First-principles data

Within PET-OMAD-S (machine-learned potential), ordered RbLiZn0.5Cd0.5Se2 (C222) is found to have an isotropic shear modulus μ (Hill approximation) of 14.87 GPa, a VRH Young's modulus of 37.34 GPa, a frequency of the highest optical mode at Γ in the computed cell of 366.5 cm⁻¹, a RbLiZnSe2–RbLiCdSe2 mixing energy (I-4m2 endmembers as reference) of -2.849 meV/atom, a ν_VRH of 0.255 and a longitudinal sound velocity vl (polycrystalline) of 3.157 km s⁻¹.
Within SCAN+rVV10, the (100) surface of Al2BAs3 (I-4m2) (3.8 Å film) is found to have an E_vac − E_VBM of 5.23 eV.
Within MACE-MPA-0 (machine-learned potential), a neutral Nb vacancy (site 3 of 3) in Nb3V2C2N3 (P3m1) (40-atom cell, from the pure elements) is found to have a defect formation energy of 2.70 eV.
Cs4Cu3NiAs4 (P1) was studied in r2SCAN+rVV10 (remark: doubtful: it includes the strain energy of another functional's geometry), where its CsCuAs–CsNiAs mixing energy (C2/m endmembers as reference) equals -1.888 meV/atom.
the AlAg4Au(010) surface (Cmmm) (18.8 Å thick layer) was studied in HSE06 hybrid DFT (remark: doubtful: it includes the strain energy of another functional's geometry), where its surface energy γ equals 0.97 J/m2.
Within r2SCAN+D3(BJ)+SOC, the Sr_Y defect in YBaSe2F (P4/mmm) (site fraction 1/8) (remark: doubtful: it includes the strain energy of another functional's geometry) is found to have a ΔE_sub of 2.54 eV.
Within rVV10, the I_Se defect (site 3 of 4) in WNbS2Se2 (P3m1) (site fraction 1/16) is found to have an average DOS within approximately ±0.4 eV of the Fermi level of 0.366 states/eV per atom.
A neutral La vacancy in LaScPd2 (P4/mmm) (32-atom cell) was studied in r2SCAN+SOC, where its average DOS within approximately ±0.4 eV of the Fermi level equals 0.699 states/eV per atom.
V2ZnMg2O8 (C2/m) was studied in PET-OMAD-S+D3(BJ) (machine-learned potential), where its polycrystalline transverse sound velocity equals 4.098 km s⁻¹ and its elastic-constant Debye temperature TD equals 615.8 K.
Within DFT (PBEsol), the In_Ge defect in Sc4Ge2O (I4/mmm) (site fraction 1/10) is found to have a ΔE_sub of 1.10 eV.
Within HSE06 hybrid DFT, Cu2Nb (P6_3/mmc) is found to have an average DOS within approximately ±0.4 eV of the Fermi level of 0.838 states/eV per atom.
Within r2SCAN meta-GGA, the V_Ti⁰ defect in TiTl2LiCl6 (R-3) (40 atoms per supercell, pure elements as reference) (remark: doubtful: the run may have ended in a false, metastable or unconverged electronic or spin state) is found to have a defect formation energy of 3.49 eV.
Within r2SCAN meta-GGA, B5P2AsSb2 (R3m) is found to have a me* of 0.30 m0.
The Fe_Ti defect (6-fold site) in AlTi4N3 MAX phase (12.5% Fe doping) was studied in HSE03 (remark: doubtful: the moment doesn't fit the electron count, so bands are partly filled on this k-mesh), where its calculated E_gap (HOMO-LUMO) equals 0.000 eV, its net μ_spin per cell equals 4.5 μ_B and its largest local magnetic moment (spin contribution) equals 3.718 μ_B.
The V_Sb⁰ defect (site 2 of 3) in B6P2AsSb3 (P3m1) (48 atoms per supercell, pure elements as reference) was studied in r2SCAN+rVV10, where its defect formation energy equals 4.51 eV.
Within r2SCAN meta-GGA, a neutral In-on-Ir antisite in Y5Ir2In4 (Pbam) (44-atom cell, from the pure elements) is found to have a defect formation energy of 1.12 eV.
Within HSE06 hybrid DFT, the Ti6N5(110) surface (C2/m) (12.8 Å thick layer) is found to have an average DOS within approximately ±0.2 eV of the Fermi level of 0.364 states/eV per atom.
Mo3V3Si2 (R32) was studied in r2SCAN meta-GGA, where its lattice parameter a equals 6.753 Å and its c equals 8.271 Å.
The (010) surface of CuAl2Se3I (Cm) (7.8 Å film) was studied in DFT (PBEsol), where its conduction band minimum below the vacuum level equals 4.32 eV.
Within r2SCAN+SOC, the HgAg2GeSSe3(010) surface (Cm) (4.1 Å thick layer) (remark: doubtful: it includes the strain energy of another functional's geometry) is found to have a surface energy γ of 0.37 J/m2.
Within DFT (PBEsol), the InAgMg2S4(010) surface (Cm) (4.1 Å thick layer) is found to have a calculated band-gap energy of 2.11 eV.
Within AM05, TiSi2-type TiGe2 (remark: doubtful: it includes the strain energy of another functional's geometry) is found to have a formation energy of -0.53 eV atom⁻¹.
Within r2SCAN meta-GGA, ordered MgMo0.5W0.5Se4 (P2) is found to have an average nearest-neighbor distance around Mo (CN = 6) of 2.522 Å and an average nearest-neighbor distance around W (CN = 6) of 2.512 Å.
Within r2SCAN+D3(BJ)-ATM, Sc substituting for Cd in chalcopyrite CdSnP2 (I-42d) (1 in 8) is found to have a ΔE_sub of -0.95 eV.